DFT results

Task: estimate the harmonic transition-state theory on optB88-vdW//rev-vdW-DF2 result for Cp(ads) → cyclo[CCHCHCHCH](ads) + H(ads) on the Al-terminated (100) surface of RuAl (remark: the same calculation in rev-vdW-DF2 missed its lab check on barriers).
Answer: log10 of the forward rate constant in s⁻¹ at 200 °C -4.0, log10 of the forward rate constant in s⁻¹ at 300 °C -1.2, log10 of the forward rate constant in s⁻¹ at 400 °C 0.8 and log₁₀(k_−1/s⁻¹), reverse step, per site with θ = 1 for each reacting adsorbate, T = 300 °C 1.2

Q: What does B2GP-PLYP-D3(BJ)//ωB97X-D3(BJ) give for the gas-phase dissociative electron attachment e⁻ + SiH2(tBu) → SiH(tBu) + H⁻ (remark: not checked against measurements)?
A: The thermochemical threshold at 0 K is 2.41 eV.